Q: What does r2SCAN+rVV10 give for tricarbonyl(trimethylenemethane)ruthenium adsorbed on a full inhibitor layer of butyltrihydroxysilane (bound by Si(nBu)(OH)3 → SiC4H11O3* + H*; 2.8 per nm²) on methylated amorphous SiO<sub>2</sub> as a model for SiOCH, with 2.8 Si–CH<sub>3</sub> nm⁻² and 1.4 OH nm⁻² (1.45 nm² of surface per supercell) (remark: not checked against measurements; one patch of a glass that a learned potential made; the slab may have a lower form)?
A: The molecular adsorption energy (negative if bound) is -0.62 eV.

Q: What does rev-vdW-DF2//r2SCAN+rVV10 give for the reaction O-H* + MoO2Cl2 → O-MoO2Cl* + HCl at a full inhibitor layer of butanethiol (bound by BuSH + OH* → C4H9S* + H2O; 2.7 per nm²) on a-TiO<sub>2</sub> with a surface OH coverage of 4.1 per nm² (1.46 nm² of surface per supercell) (remark: not checked against measurements; one patch of a glass that a learned potential made)?
A: The reaction energy before product desorption, relative to the separated reactants is -0.46 eV.

Q: What does HSE06-D3(BJ)//r2SCAN+rVV10 give for the reaction Y(NMe2)2* + F* → Y vacancy + YF(NMe2)2(g) at a top Y atom (originally bonded to 8 F) on YF3(010) (1.66 nm² cell) (remark: not checked against measurements; a state may be metastable)?
A: The energy cost of releasing the etch product from the surface into the gas phase is 5.88 eV.

Task: estimate the r²SCAN result for an O atom (bonded to 1 In and 2 Ga; to 1 In, 2 Ga and 1 Zn without the defect; 3.97 Å from the defect) at an O vacancy holding one H (charge +1; as H on metal; the missing O was bonded to 2 In and 2 Zn; nearest metals In at 2.0 Å, Zn at 2.2 Å, In at 2.2 Å, Zn at 2.3 Å and Ga at 3.4 Å) in low-density a-InGaZnO<sub>4</sub> (ρ = 5.24 g/cm³) (remark: such values missed their lab check; a learned potential made the glass; the sign means little, as η is near 1).
Answer: ¹⁷O quadrupole coupling C_Q (eQV_zz/h) 4.52 MHz and η<sub>Q</sub> 0.94

Q: What does r2SCAN on r2SCAN+rVV10 geometries give for the reaction Si-CH3 + HCl → Si-Cl + CH4 of one molecule with one Si-CH3 bond in organosilicate glass (SiCOH) with CH3/Si = 1/3 (Si<sub>30</sub>C<sub>10</sub>O<sub>55</sub>H<sub>30</sub> model) (attack on Si bonded to 3 O and 1 C, cleaving one 1.84 Å bond to C that carries 3 H and 1 Si, at 110°, 111° and 112° to that bond, site chosen for low TS energy) (remark: barely checked against measurements; the glass is a bond-switching model; probably about 0.2 eV too low, to judge by coupled cluster on molecules)?
A: The barrier height ΔE‡ relative to the infinitely separated molecule and glass is 1.81 eV and the transition-state energy above the molecule's lowest state beside the bond is 2.01 eV.

Task: estimate the HSE06 result for Se_S in free-standing monolayer 2H-MoS<sub>2</sub> (remark: a lower bound, as the guest's own compounds aren't counted; not checked against measurements).
Answer: neutral defect formation energy under Mo-rich conditions, with μ_Se referenced to solid Se -1.15 eV and neutral defect formation energy under S-rich conditions, with μ_Se referenced to solid Se 0.31 eV

Q: What does r2SCAN on r2SCAN+rVV10 geometries give for a surface Al atom (bonded to 6 Al, and to Cl of the adsorbate; 0.3 Å above the adsorbate-free surface's top heavy atom) beside the adsorbed product of the step MoOCl4 → MoOCl3* + Cl* on bare (111)-oriented aluminum surface (coverage 0.91 × 10¹⁴ cm⁻²) (remark: the product may have lower forms)?
A: The ground-state Bader charge of Al is 0.81 e and the QTAIM charge of Al in the presence of the core hole, including the hole's charge is -0.45 e.

Q: What does r²SCAN give for Ti replacing Sc at the Σ3 (112) symmetric tilt boundary about [1-10] in Cu3Au-type Al<sub>3</sub>Sc (one impurity atom per 1.64 nm²) (remark: not checked against measurements; the host has moments that may be an artifact; the cut leaves faces that lie above the crystal's plain ones)?
A: The Rice-Wang change in cleavage work per impurity atom (negative when embrittling), impurity left in place on cleavage is 0.72 eV, the change in work of separation per area, solute retained at the site exposed by cleavage is 0.07 J/m^2 and the ΔE<sub>seg</sub>,surf vs substitutional site in bulk Al<sub>3</sub>Sc, as-cleaved solute position, negative if bound is 0.28 eV.

Q: What does r²SCAN give for Ru (space group P6<sub>3</sub>/mmc) (uniaxial tension along [0001] superimposed on a constant hydrostatic tensile stress of 2 GPa, other stress components relaxed, stress and strain relative to the hydrostatic state) (remark: not checked against measurements; approximate; only a few wavevectors were tested)?
A: The soft-phonon-limited theoretical strength (true stress) is 33.1 GPa and the critical engineering tensile strain ε<sub>c</sub> for the first lattice instability is 7.0 %.

Task: estimate the CCSD(T)//ωB97X-D3(BJ) result for the gas-phase dissociative electron attachment e⁻ + ZnEt(SH) → Zn(SH) + C2H5⁻ (remark: not checked against measurements).
Answer: thermochemical threshold E<sub>th</sub>(0 K) 3.24 eV

Q: What does HSE06 on r2SCAN geometries give for an O atom (bonded to 1 In and 3 Ga; 2.56 Å from the defect) at interstitial H (charge -1; as H on metal; nearest metals Ga at 1.6 Å, Ga at 2.0 Å, Ga at 2.8 Å, In at 3.2 Å and In at 3.2 Å) in amorphous InGaO_x (In/Ga = 1/1) (remark: such values missed their lab check; a learned potential made the glass; usually not the lowest form at this charge)?
A: The ¹⁷O quadrupole coupling C_Q (eQV_zz/h) is 3.49 MHz.

Task: estimate the ωB97M-V//ωB97X-D3(BJ) result for the gas-phase dissociation BH2Et⁺ → BH2 + C2H5⁺ (remark: not checked against measurements).
Answer: ΔE of dissociation at 0 K 2.27 eV

Task: estimate the HSE06+rVV10 on r2SCAN+rVV10 geometries result for one Pt atom on a substrate-free 1T-PtS<sub>2</sub> single layer with an isolated S vacancy in the upper atomic plane of S (adsorbed state reached from the upper face, periodic substrate layer of 47 atoms).
Answer: HOMO energy relative to the vacuum level on the atom's side -6.97 eV and ε<sub>LUMO</sub> relative to E<sub>vac</sub> on the atom's side -4.27 eV

Task: estimate the PBE0-D3(BJ) result for the gas-phase reaction PbI3 → PbI2 + I.
Answer: Pb-I bond length to the leaving ligand in the reactant 2.811 Å, Wiberg-Mayer bond order to the leaving group (total) 0.91, k<sub>rel</sub> (relaxed force constant) of the bond undergoing dissociation 104 N/m, sum of Bader atomic charges over the leaving ligand in the reactant -0.31 e and vertical bond dissociation energy, electronic energy only 98 kJ mol⁻¹

Task: estimate the B2GP-PLYP-D3(BJ)//ωB97X-D3(BJ) result for the gas-phase ion-pair formation e⁻ + CFClBr2 → CFClBr⁺ + Br⁻ + e⁻ (remark: not checked against measurements).
Answer: thermochemical threshold E<sub>th</sub>(0 K) 7.28 eV

Task: estimate the RPBE ΔSCF on r2SCAN+rVV10 geometries result for a surface Cu atom (bonded to 9 Cu, and to 2 Al of the adsorbate; 0.1 Å above the adsorbate-free surface's top heavy atom) beside reacted Al2Cl6 (split into Al2Cl5 (on Cu) and Cl (on Cu)) on bare (111)-oriented copper surface (coverage 1.14 × 10¹⁴ cm⁻²) (remark: its lab check passed, but had no case like this; other products may be lower).
Answer: Cu 2p3/2 binding energy (referenced to the Fermi level, calibrated to one measured line) 933.21 eV and Cu 2p3/2 CLS relative to the substrate component 0.40 eV

Q: What does rev-vdW-DF2//r2SCAN+rVV10 give for the reaction Zr(acac)2* + F* + Hacac(g) → Zr(acac)3* + HF(g) at a top Zr atom (originally bonded to 6 F) on ZrF<sub>4</sub> (β polymorph), (100) surface (periodic surface cell, 1.54 nm² in area) (remark: not checked against measurements; a state may be metastable; crowded by its periodic images)?
A: The reaction energy of ligand uptake is 0.48 eV.

Q: What does HSE06 ΔSCF give for an O atom (bonded to 1 Si at 1.64 Å and 2 Hf at 2.15 to 2.28 Å; 2.3 Å from the defect's centre; 1.2 Å into the amorphous HfO2 from the interface) at an O vacancy (charge +1; spin moment 1 μB; 2.7 Å into the amorphous HfO2 from the interface) in a stack of a-HfO<sub>2</sub>/a-SiO<sub>2</sub> stack (remark: atoms' shifts narrowly missed their lab check; one small model of the interface; the mean of any spin-split line; includes a wider rearrangement of the stack)?
A: The O 1s core-level shift relative to the same atom in the defect-free structure is 0.78 eV.

Task: estimate the r2SCAN+rVV10 result for a shorted capacitor of tetragonal (P4mm) BaTiO3 (001) between Rh(001) electrodes (17 cation planes thick, ending in TiO2, fcc Rh strained to fit the film, abrupt single-domain model, planes counted from the interface that the polarization points away from) (remark: not checked against measurements).
Answer: out-of-plane polar cation–anion displacement in cation layer 1 0.05 Å, out-of-plane polar cation–anion displacement in cation layer 2 0.09 Å, out-of-plane polar cation–anion displacement in cation layer 3 0.10 Å, out-of-plane polar cation–anion displacement in cation layer 4 0.09 Å, out-of-plane polar cation–anion displacement in cation layer 5 0.11 Å and out-of-plane polar cation–anion displacement in cation layer 6 0.09 Å

Task: estimate the HSE06 on r2SCAN geometries result for an O atom (neighbours Ga at 1.81 Å (which has 4 O), Ga at 1.86 Å (3 O), In at 2.25 Å (6 O); 2.69 Å from the defect) at an O vacancy (charge +1; the missing O was bonded to 1 In, 1 Ga and 2 Zn; nearest metals Ga at 1.7 Å, Zn at 2.2 Å, In at 2.4 Å, Zn at 2.9 Å and Ga at 3.2 Å) in amorphous In-Ga-Zn oxide (In:Ga:Zn = 1:1:2) (remark: not checked against measurements; a learned potential made the glass; this form is never the stable one in HSE06).
Answer: isotropic hyperfine interaction constant of the ¹⁷O nucleus -46.0 MHz, ¹⁷O hyperfine coupling A<sub>xx</sub> (smallest-magnitude principal value) -33.3 MHz, intermediate-magnitude principal value of the ¹⁷O hyperfine tensor -34.1 MHz and principal ¹⁷O hyperfine coupling constant of largest magnitude -70.5 MHz

Q: What does rev-vdW-DF2 give for O_Ir in Ir(100) (site depth 3.8 Å) (O displaced from the lattice site after relaxation) (remark: the real surface reconstructs, unlike this one)?
A: The signed vertical distance of O above the clean slab's top atoms is -3.16 Å, the off-site relaxation distance of oxygen is 1.05 Å, the r(O–nearest Ir) is 2.03 Å, the q<sub>Bader</sub>(O) is -0.76 e and the maximum atomic displacement d<sub>max</sub> in the host is 0.09 Å.

Task: estimate the r2SCAN+rVV10 result for polar orthorhombic ZrO<sub>2</sub> (space group 29) with a cation-site Sn fraction of 3.12% (relaxed lattice parameters and positions (zero stress), one Zr<sub>31</sub>SnO<sub>64</sub> SQS, no configurational averaging) (remark: not checked against measurements).
Answer: Hill bulk modulus, B<sub>H</sub> 204 GPa and arithmetic mean of the Voigt and Reuss shear moduli 108 GPa

Task: estimate the r2SCAN-D4//ωB97X-D3(BJ) result for the gas-phase dissociation GeMe2I → GeMeI + CH3 (remark: not checked against measurements).
Answer: bond dissociation energy at 0 K 1.73 eV

Q: What does r²SCAN give for a Re dopant on a Zr site (Re<sub>Zr</sub>) in m-ZrO<sub>2</sub> (total magnetic moment 1 μB for q = -4 and 0 μB for q = -5) (remark: one charge is never the lowest (negative U); such barriers missed their lab check, and real ones can be far lower)?
A: The classical barrier for electron capture at charge state -4 (configuration-coordinate diagram) is 0.11 eV and the electron capture barrier from Marcus theory (initial charge state -4) is 0.11 eV.

Q: What does r2SCAN with spin–orbit coupling + Boltzmann transport with a constant relaxation time give for SrPtAs (space group P63/mmc) (r2SCAN structure) (remark: the same calculation in r2SCAN missed its lab check on Hall coefficients for a constant mean free path; so anisotropic that a polycrystal's value can lie far from the mean)?
A: The weak-field ordinary Hall coefficient at 295 K with the magnetic field along the a axis is 3.08 ×10⁻¹⁰ m³/C, the ordinary part of the weak-field Hall coefficient at 295 K for H//c (R<sub>H</sub> < 0 if electron-like) is 5.33 ×10⁻¹⁰ m³/C and the ordinary Hall effect (OHE) coefficient averaged over orientations at 295 K (weak field, negative for electrons) is 3.83 ×10⁻¹⁰ m³/C.

Q: What does GGA-PBEsol give for tetragonal (P42/nmc) Hf0.5Zr0.5O2 (clamped to the polar phase's (001) plane at -1% biaxial strain, in its own lowest orientation, one quasi-random Hf16Zr16O64 cell) (remark: the same calculation in r2SCAN+rVV10 missed its lab check)?
A: The energy above the polar Pca2_1 film is 50.4 meV per formula unit.

Q: What does RPBE-D3//r2SCAN+rVV10 give for CF<sub>2</sub> on Si(111) terminated by one H atom per surface Si atom (coverage 0.87 per nm², reacted: CHF2 (with H from the surface, on Si)) (remark: not checked against measurements; other products may be lower)?
A: The reactive adsorption energy from the gas (negative if exothermic) is -2.45 eV.

Task: estimate the scalar-relativistic LDA result for an isolated pair of neutral He and Bi atoms (lowest electronic state found, relative to the separate atoms) (remark: not checked against measurements).
Answer: E<sub>int</sub> at R = 0.1 Å 10043.7 eV, E<sub>int</sub> at R = 0.125 Å 6829.2 eV, E<sub>int</sub> at R = 0.15 Å 4852.7 eV, E<sub>int</sub> at R = 0.2 Å 2709.1 eV, E<sub>int</sub> at R = 0.25 Å 1685.2 eV and E<sub>int</sub> at R = 0.3 Å 1123.1 eV

Task: estimate the LAK result for NiAs-type NiSb (DFT-r2SCAN optimised crystal structure).
Answer: ballistic conductance per unit area across the (0001) plane 0.763 ×10¹⁵ S/m², ballistic conductance per unit area across the (10-10) plane 0.724 ×10¹⁵ S/m², ballistic conductance per unit area across the (11-20) plane 0.726 ×10¹⁵ S/m² and ballistic conductance per unit area across the (10-11) plane 0.703 ×10¹⁵ S/m²

Task: estimate the r2SCAN+rVV10//rev-vdW-DF2 result for the surface dissociation step Hf(NH<sub>2</sub>)I<sub>2</sub>* + * → Hf(NH)I<sub>2</sub>* + H* on Hf/N-terminated HfN(100) (remark: the same calculation in rev-vdW-DF2 missed its lab check; the program warned about an electronic state; the barrier may be too low, as DFT didn't follow the whole path).
Answer: forward activation barrier from the adsorbed reactant 0.66 eV

Q: What does CCSD(T)//ωB97X-D3(BJ) give for the gas-phase dissociation SnMe2Br → SnMeBr + CH3 (remark: not checked against measurements)?
A: The bond dissociation energy at 0 K is 1.34 eV.

Q: What does RPBE//rev-vdW-DF2 give for Mo(CH<sub>3</sub>NCH<sub>2</sub>) on the Mo/Si-terminated (110) surface of tetragonal MoSi<sub>2</sub> (remark: the same calculation in rev-vdW-DF2 missed its lab check)?
A: The E<sub>form</sub> using solid Mo and CH<sub>4</sub>, NH<sub>3</sub> and H<sub>2</sub> gases as references is 3.93 eV.